Crystal	Case	Method	Remark	Si-H bond length in the transition state (breaking bond) [Å]	Rigid-slab imaginary frequency at the first-order saddle point, given as a positive number [cm⁻¹]	q_ads(TS), net Bader charge [e]	ZPE correction to the forward barrier [eV]
dissociation of SiHCl3* into SiCl3* and H* on the Si-terminated HfSi(210) surface (lattice parameters b < c < a)	-	rev-vdW-DF2	it probably has a faster way to split	1.78	54	-1.05	-0.04
the reaction SiHCl3* → SiCl3* + H* on Si-terminated C54-TiSi2(111) precovered with 8.8 Si per nm²	1.36 nm² cell	rev-vdW-DF2	-	1.77	113	-0.49	-0.11
reaction cyclo[CH(SiH2)CHCHCHCH]* → cyclo[CH(SiH)CHCHCHCH]* + H* on Ni/Si-terminated NiSi(010) (axes b < a < c)	-	rev-vdW-DF2	-	1.78	343	-1.22	-0.06
the reaction SiH3Cl* → SiH2Cl* + H* on Co/Si-terminated CoSi(100)	-	rev-vdW-DF2	it probably has a faster way to split	2.68	373	-0.32	-0.08
bond scission of adsorbed SiHCH3 that gives SiCH3* and H* on tungsten (110)	-	rev-vdW-DF2	-	1.98	439	-0.38	-0.05
dissociation of adsorbed SiHOH into SiOH* and H* on Si-terminated t-MoSi2(112) (tetragonal)	-	rev-vdW-DF2	-	1.56	69	-0.10	-0.04
the reaction SiHN(CH3)2* → SiN(CH3)2* + H* on Si-terminated CoSi2(111)	-	rev-vdW-DF2	-	2.28	220	-0.64	-0.08
splitting of chemisorbed SiHN(CH3)2 into adsorbed SiN(CH3)2 and a hydrogen adatom on Si-terminated NiSi2(111)	-	rev-vdW-DF2	-	1.79	118	-0.50	-0.09
the reaction SiHF* → SiF* + H* on Ni-terminated δ-Ni2Si(100) (axes b < a < c)	-	rev-vdW-DF2	-	2.19	527	0.28	-0.06
splitting of chemisorbed SiH2Cl into adsorbed SiHCl and a hydrogen adatom on Si-terminated TaSi2(10-12)	-	rev-vdW-DF2	further bonds break past the saddle	2.04	391	-0.75	-0.07
the reaction SiHI* → SiI* + H* on Si-terminated TiSi(210) (axes b < c < a)	-	rev-vdW-DF2	-	2.07	719	-0.84	-0.09
reaction Si3H8* → SiH3SiH2SiH2* + H* on Si-terminated ZrSi2(021) (axes c < a < b)	-	rev-vdW-DF2	-	1.83	483	-0.47	-0.09